| Crystal | Space group | Case | Method | Remark | Vacuum work function [eV] |
|---|---|---|---|---|---|
| V5MnRu4 | P4/mmm | (110) surface, 8.3 Å film | r2SCAN+rVV10 | - | 4.82 |
| (11-20) RuNi surface | P3m1 | 6.6 Å film | r2SCAN | - | 4.54 |
| (10-10) Ca3RhIn3Ge2 surface | P-62m | 12.7 Å film | HSE06 | - | 3.14 |
| (101) V4Pt5Au surface | P4/mmm | 10.7 Å film | PBEsol | - | 4.60 |
| ScVAu4 | P4/mmm | (110) surface, 9.7 Å film | HSE06 | - | 4.22 |
| (100) Sc2CoSi2 surface | P4/mbm | 6.1 Å film | r2SCAN | - | 3.39 |
| CuInSn | - | (101) film, about 11 Å thick ({111} on the underlying cubic axes) | v2-sregTM | - | 4.28 |
| TiNiCu2 | - | (010)-oriented film, about 8 Å thick (on the ordered crystal's own axes), with Pt for the outermost Cu | r2SCAN | doubtful: the cells may differ in a second way, such as a distortion that only some of them made, so their differences needn't come from the stated change | 4.75 |
| (110) Y5Ag surface | P4/mmm | 7.5 Å film | MS-PBEl | - | 2.76 |
| (100) Ag2CuSnSe4 surface | I-4 | 5.9 Å film | r2SCAN+D3(BJ) | - | 5.20 |
| (100) FePt2Ni8 surface | C2/m | 12.3 Å film | r2SCAN | - | 4.82 |
| (100) Ti3Ga surface | Pmmn | 9.2 Å film | r2SCAN+rVV10 | - | 4.43 |